First-principles data

Task: estimate the transition-state theory on r2SCAN+rVV10 with PBEsol's prefactor result for a single Rh adatom at an A-type step on Rh(111) (remark: this method missed its lab check on barriers; the slab's magnetism may be an artefact).
Answer: rate constant k(25 °C) per path for hops along the step's lower edge 2.0 s⁻¹, rate constant k(100 °C) per path for hops along the step's lower edge 610 s⁻¹, rate constant k(250 °C) per path for hops along the step's lower edge 420000 s⁻¹ and rate constant k(400 °C) per path for hops along the step's lower edge 1.6e+07 s⁻¹

Q: What does transition-state theory on PBEsol with r2SCAN+rVV10's prefactor give for Cu/Cu(111), single adatom at a B-type step with alternating Cu and Ta edge atoms (remark: the same calculation in r2SCAN+rVV10 missed its lab check on barriers; the adatom is metastable, as it's lower once it enters or rearranges the surface; the added element's arrangement is assumed)?
A: The rate constant k(25 °C) per path for hops along the step's lower edge is 7.9 s⁻¹, the rate constant k(100 °C) per path for hops along the step's lower edge is 1700 s⁻¹, the rate constant k(250 °C) per path for hops along the step's lower edge is 740000 s⁻¹ and the rate constant k(400 °C) per path for hops along the step's lower edge is 2.2e+07 s⁻¹.

Task: estimate the transition-state theory on r2SCAN+rVV10 result for a single Mo adatom at a close-packed step, with Ge in every second site of its edge, of Mo(110) (remark: this method missed its lab check on barriers; the adatom is metastable, as it's lower once it enters or rearranges the surface; the slab's magnetism may be an artefact; the added element's arrangement is assumed).
Answer: rate constant k(25 °C) per path for hops along the step's lower edge 3.5 s⁻¹, rate constant k(100 °C) per path for hops along the step's lower edge 870 s⁻¹, rate constant k(250 °C) per path for hops along the step's lower edge 470000 s⁻¹ and rate constant k(400 °C) per path for hops along the step's lower edge 1.5e+07 s⁻¹

Task: estimate the transition-state theory on r2SCAN+rVV10 result for stepped Al(100) with a close-packed step and a single Al adatom (remark: this method missed its lab check on barriers).
Answer: rate constant k(25 °C) per path for hops along the step's lower edge 2.7e+07 s⁻¹, rate constant k(100 °C) per path for hops along the step's lower edge 3.1e+08 s⁻¹, rate constant k(250 °C) per path for hops along the step's lower edge 5.2e+09 s⁻¹ and rate constant k(400 °C) per path for hops along the step's lower edge 2.5e+10 s⁻¹

Task: estimate the transition-state theory on PBEsol with r2SCAN+rVV10's prefactor result for a single Ta adatom at a densely packed step edge of W(110) (remark: the same calculation in r2SCAN+rVV10 missed its lab check on barriers).
Answer: rate constant k(25 °C) per path for hops along the step's lower edge 0.12 s⁻¹, rate constant k(100 °C) per path for hops along the step's lower edge 56 s⁻¹, rate constant k(250 °C) per path for hops along the step's lower edge 59000 s⁻¹ and rate constant k(400 °C) per path for hops along the step's lower edge 2.8e+06 s⁻¹

Task: estimate the transition-state theory on PBEsol with r2SCAN+rVV10's prefactor result for a single Ir adatom at an Cu-substituted A-type step of Ir(111), with every second edge atom replaced by Cu (remark: the same calculation in r2SCAN+rVV10 missed its lab check on barriers; the added element's arrangement is assumed).
Answer: rate constant k(25 °C) per path for hops along the step's lower edge 1e-12 s⁻¹, rate constant k(100 °C) per path for hops along the step's lower edge 8.8e-08 s⁻¹, rate constant k(250 °C) per path for hops along the step's lower edge 0.038 s⁻¹ and rate constant k(400 °C) per path for hops along the step's lower edge 51 s⁻¹

Q: What does transition-state theory on r2SCAN+rVV10 with PBEsol's prefactor give for the isolated W adatom on Ru(0001) at an A step (square microfacet) (remark: this method missed its lab check on barriers; the adatom is metastable, as it's lower once it enters or rearranges the surface; the slab's magnetism may be an artefact)?
A: The rate constant k(25 °C) per path for hops along the step's lower edge is 6.3e-09 s⁻¹, the rate constant k(100 °C) per path for hops along the step's lower edge is 9.3e-05 s⁻¹, the rate constant k(250 °C) per path for hops along the step's lower edge is 5.2 s⁻¹ and the rate constant k(400 °C) per path for hops along the step's lower edge is 2200 s⁻¹.

Q: What does transition-state theory on RPBE with PBEsol's prefactor give for a single Mo adatom at a densely packed step edge of Ta(110) (remark: the same calculation in r2SCAN+rVV10 missed its lab check on barriers)?
A: The rate constant k(25 °C) per path for hops along the step's lower edge is 3800 s⁻¹, the rate constant k(100 °C) per path for hops along the step's lower edge is 220000 s⁻¹, the rate constant k(250 °C) per path for hops along the step's lower edge is 2.2e+07 s⁻¹ and the rate constant k(400 °C) per path for hops along the step's lower edge is 2.8e+08 s⁻¹.